Ge(100) (2×1) reconstructed surface with every dimer atom capped by one H, SiH4 adsorbed, 1.28 nm² supercell, gas pressure 10 Pa by transition-state theory on rev-vdW-DF2//r2SCAN+rVV10 (remark: not checked against measurements) → log₁₀ of the equilibrium fractional surface coverage of the undissociated molecule at 250 °C, reactions excluded -8.4
unpassivated TiN(100) surface, etch step *NH + HF(g) → F (on 1 Ti) + *NH-H (HF splitting its H-F bond; once the site has reacted with 1 HF), cell area 1.16 nm² by RPBE//r2SCAN+rVV10 (remark: not checked against measurements) → reactant adsorption energy before reaction (negative means binding) -0.64 eV, E(product) − E(separated reactants) -0.30 eV
c-silicon, substitutional As impurity complexed with a Cl interstitial (As(Si)–Cl(i)), minimum-energy configuration at every charge state by HSE06 → ΔEf (q = 0) at a hydrostatic volume change ΔV/V0 = -1.5% 194 meV, ΔEf (q = 0) at a hydrostatic volume change ΔV/V0 = +1.5% -191 meV, change in defect formation energy at +2% biaxial strain in the (001) plane, most favorable orientation, charge state 0 -365 meV, formation enthalpy change of the defect in charge state 0 with uniaxial loading along [110] to -1% strain, preferred orientation -21 meV, formation enthalpy change of the defect in charge state 0 with uniaxial loading along [110] to +1% strain, preferred orientation -182 meV
reaction of [Pb(H2O)6]²⁺ with C4H4O6²⁻ in water to give [Pb(C4H4O6)(H2O)] and 5 H2O, ligand, in any protonation state: L-tartrate by ωB97M-V/C-PCM//B3LYP-D4 with no outer waters (remark: the same calculation in ωB97M-V/SMD missed its lab check) → log10 of the stability constant at 25 °C 16.3